## Ti4TaAl2C3 (R3m), Cl substituting for C (site 3 of 3), 1 in 12
HSE06 hybrid DFT results
remark: doubtful: it includes the strain energy of another functional's geometry
substitutional energy: 1.99 eV

## PtNi8 (I4/mmm)
r2SCAN meta-GGA results
total magnetic moment per atom: 0.73 μB per atom

## Sc4GeS3, slab model of the (100) surface, around 8 angstroms thick, outermost scandium swapped out for yttrium
r2SCAN meta-GGA results
calculated electronic band gap: 0.00 eV

## NpSeO5, N on the O site (site 3 of 3) in a sheet, 5% N doping
HSEsol results
remark: doubtful
calculated maximum bandgap in the neighbourhood of the Fermi energy: 2.393 eV

## HgAg2GeS2Te2 (Fmm2, #42), (110) facet, 12.0 Å slab
r2SCAN meta-GGA results
calculated electronic band gap: 1.42 eV

## AuBS2 (P21)
PET-OMat-S (machine-learned potential) results
cell volume per atom: 18.4 Å³/atom

## Mn2Fe3Co (P3m1), Ru substituting for Co, 1 in 6
r2SCAN meta-GGA results
electronic DOS in a window of about ±0.4 eV centered on the Fermi energy: 0.925 states/eV per atom
spin polarisation in the vicinity of the Fermi level: 32.92 %
total spin magnetic moment of the cell: 71.65 μ_B
maximum spin magnetic moment on a single atom: 2.636 μ_B

## Ga3Ni2Co (P4/mmm, #123)
r2SCAN meta-GGA results
electronic DOS in a window of about ±0.4 eV centered on the Fermi energy: 0.498 states/eV per atom

## infinite-layer CuSrO2, Fe on the Cu site, 1/8 substitution
GGA-PBEsol results
electronic DOS in a window of about ±0.4 eV centered on the Fermi energy: 0.195 states/eV per atom
spin polarisation in the vicinity of the Fermi level: -6.84 %
total spin magnetic moment of the cell: 3.466 μ_B
maximum spin magnetic moment on a single atom: 2.547 μ_B

## Pd8ZnIn2 (C2/m), (110) surface, 3.9 Å film
r2SCAN+SOC results
electronic DOS in a window of about ±0.2 eV centered on the Fermi energy: 0.509 states/eV per atom

## SnZn5La2 (P2_1/m, #11), neutral Zn on the Sn site, supercell of 32 atoms
HSE06 hybrid DFT results
electronic DOS in a window of about ±0.4 eV centered on the Fermi energy: 0.442 states/eV per atom

## tetragonal barium tungstate, Ce on the Ba site, 1/4 substitution
GGA-PBEsol results
a-axis lattice constant: 5.534 angstrom
unit cell dimension c: 12.14 angstrom
mean dopant-site bond length (CN = 8): 2.512 angstrom
ΔV/V (per-atom volumes): -5.776 %

## Al2VCl8 (C2/c, #15), neutral Cl on the vanadium site, supercell of 44 atoms
rVV10 results
total spin magnetic moment of the cell: 8 μ_B
maximum spin magnetic moment on a single atom: 2.344 μ_B

## IrRh2Ni2Al5 (R3m), (11-20) surface, 4.2 Å film
GGA-PBEsol results
work function Φ: 4.88 eV

## Al3Y2Si2 (C2/m, #12), (001) facet, 12.9 Å slab
mBEEF results
electronic DOS in a window of about ±0.2 eV centered on the Fermi energy: 0.359 states/eV per atom

## ScHfTe4 (P2/m), sheet, 2 layers
vdW-DF-cx results
electronic DOS in a window of about ±0.2 eV centered on the Fermi energy: 0.413 states/eV per atom